Calculated properties

optB86b-vdW gives AuIn3As2Te2 (P-4m2) (remark: doubtful: it includes the strain energy of another functional's geometry) an E_f of -0.2 eV atom⁻¹.

PET-OMat-S (machine-learned potential) gives HfPtNiGa (F-43m) an E_f of -0.7 eV atom⁻¹.

rev-vdW-DF2 gives Zr₃Se₄Te₂ (P-3m1, trigonal) an E_f of -1.2 eV atom⁻¹.

r²SCAN predicts that CaK₂Ge₂S₄ (C2/m, monoclinic) has an E_f of -1.2 eV atom⁻¹.

r²SCAN predicts that PdHfGe (F-43m, cubic) has an E_f of -0.8 eV atom⁻¹.

HSE06 predicts that ordered Ge₀.₅Sn₀.₅PbC (P3m1, trigonal) has an E_f of 1.0 eV atom⁻¹.

AM05 gives Ga₅MoSc₂ (I4mm, tetragonal) (remark: doubtful: it includes the strain energy of another functional's geometry) an E_f of -0.4 eV atom⁻¹.

optB88-vdW gives ordered Mg₀.₅Hg₀.₅O (R-3m, rhombohedral) an E_f of -1.8 eV atom⁻¹.

MACE-MPA-0 (machine-learned potential) predicts that ZrBaSiO₅ (C2/c, monoclinic) has an E_f of -3.2 eV atom⁻¹.

SevenNet-l3i5 (machine-learned potential) predicts that strontium orthogermanate (P2₁/m, monoclinic) has an E_f of -2.5 eV atom⁻¹.

LDA predicts that Ge4S7O (Cm) (remark: doubtful: it includes the strain energy of another functional's geometry) has an E_f of -0.5 eV atom⁻¹.

PET-OMAD-S (machine-learned potential) gives Ti2AuB2 (Cmmm) an E_f of -0.8 eV atom⁻¹.

r²SCAN gives ordered In₀.₂₅Ga₀.₂₅Al₀.₅Sb (P-4m2, tetragonal) an E_f of -0.2 eV atom⁻¹.

vdW-DF3-opt1 gives ZnBeS₂ (Pmc2₁, orthorhombic) an E_f of -1.1 eV atom⁻¹.

GGA-PBEsol gives TlSrLiCl₆ (P312, trigonal) an E_f of -1.5 eV atom⁻¹.

r²SCAN+rVV10+SOC predicts that ordered CuIn₀.₅Al₀.₅Se₀.₅S₁.₅ (P1, triclinic) has an E_f of -0.8 eV atom⁻¹.

r²SCAN predicts that In₂WSbO₈ (Cmmm, orthorhombic) has an E_f of -1.9 eV atom⁻¹.

r²SCAN+rVV10 predicts that AuHf₃ (Pm-3n, cubic) has an E_f of -0.3 eV atom⁻¹.

PET-OMat-S (machine-learned potential) predicts that Na₂CsAs (Fm-3m, cubic) has an E_f of -0.3 eV atom⁻¹.

PET-MAD-S 1.6 (machine-learned potential) gives ordered HgS₀.₆Se₀.₄ (R3m, rhombohedral) an E_f of -0.2 eV atom⁻¹.

GGA-PBEsol gives ordered ScCuSTe₀.₅Se₀.₅ (Cm, monoclinic) an E_f of -1.1 eV atom⁻¹.

rev-vdW-DF2 predicts that ordered Ba₁.₅Ca₀.₅IrAgN (Fmmm, orthorhombic) (remark: doubtful: it includes the strain energy of another functional's geometry) has an E_f of -0.5 eV atom⁻¹.

vdW-DF3-opt1 gives Mo₂NbHfN₄ (P3m1, trigonal) (remark: doubtful: it includes the strain energy of another functional's geometry) an E_f of -1.0 eV atom⁻¹.

LDA gives CdPt₂Ba (R-3m, rhombohedral) an E_f of -0.5 eV atom⁻¹.

LDA gives magnesium indium telluride (I4/m, tetragonal) an E_f of -0.4 eV atom⁻¹.

r²SCAN+SOC gives V₃ZrTi₄C₄ (R3m, rhombohedral) an E_f of -0.6 eV atom⁻¹.

GGA-PBEsol gives Zn2SnSiAs4 (I-4) an E_f of -0.2 eV atom⁻¹.

r²SCAN predicts that Zn₃PbS₂Se₂ (Cmm2, orthorhombic) has an E_f of -0.7 eV atom⁻¹.

GGA-PBEsol predicts that GaTi₃C₂ (P6₃/mmc, hexagonal) has an E_f of -0.9 eV atom⁻¹.

HSE06 gives Ru₃HfN₄ (Pm-3m, cubic) (remark: doubtful: it includes the strain energy of another functional's geometry) an E_f of 0.0 eV atom⁻¹.

r²SCAN predicts that Ga₂InSb₃ (I-4m2, tetragonal) has an E_f of -0.2 eV atom⁻¹.

WC gives TiSi3C4 (P3m1) (remark: doubtful: it includes the strain energy of another functional's geometry) an E_f of -0.2 eV atom⁻¹.